Simulation summary

Q: What does DFT (PBEsol) give for a Pd substitutional on Si in Fe2Si (diiron silicide) (P-3m1) (1 in 12)?
A: The energy of substitution is 2.49 eV.

Task: estimate the vdW-DF-C09 result for a Ni substitutional on Cu in Cu2BaSi (R-3m) (1 in 16) (remark: doubtful: it includes the strain energy of another functional's geometry).
Answer: energy of substitution -0.39 eV

Q: What does MACE-MPA-0 (machine-learned potential) give for In substituting for Bi in BaPd4Bi2 (P42/mnm) (1 in 8)?
A: The energy of substitution is -0.27 eV.

Task: estimate the r2SCAN meta-GGA result for Bi substituting for Cu in CaCu2O3 (Pmmn) (1 in 16) (remark: doubtful).
Answer: energy of substitution 0.49 eV

Task: estimate the PET-OMat-S (machine-learned potential) result for a Zn substitutional on Al in AlSc2N (P63/mmc) (1 in 8).
Answer: energy of substitution 0.30 eV

Q: What does HSE06 hybrid DFT give for a Se substitutional on Te in Ca2TeCl2 (P-3m1) (1 in 6) (remark: doubtful: it includes the strain energy of another functional's geometry)?
A: The energy of substitution is -0.88 eV.

Task: estimate the HSE06 hybrid DFT result for Pb substituting for Cu in CaScCuSe3 (Cmcm) (1 in 6) (remark: doubtful: it includes the strain energy of another functional's geometry).
Answer: energy of substitution 3.98 eV

Task: estimate the DFT (PBEsol) result for a Zr substitutional on Ba in rocksalt barium oxide (1 in 16).
Answer: energy of substitution -0.38 eV

Q: What does r2SCAN+rVV10 give for a Cu substitutional on Pd (site 2 of 4) in Sn2AgPd9 (P4/mmm) (1 in 18)?
A: The energy of substitution is 0.23 eV.

Task: estimate the SevenNet-0 (machine-learned potential) result for a Cl substitutional on Se (next to 3 Cd and 1 Zn) in ordered Cd0.75Zn0.25Se0.5Te0.5 (Pm) (1 in 8).
Answer: energy of substitution -0.35 eV

Task: estimate the r2SCAN+rVV10 result for a Se substitutional on N (site 1 of 6) in TiZr4HfN6 (P3m1) (1 in 18).
Answer: energy of substitution 3.58 eV

Q: What does PET-OMat-S (machine-learned potential) give for a vanadium substitutional on Ti in HfGa2-type Al2Ti (1 in 8)?
A: The energy of substitution is 0.74 eV.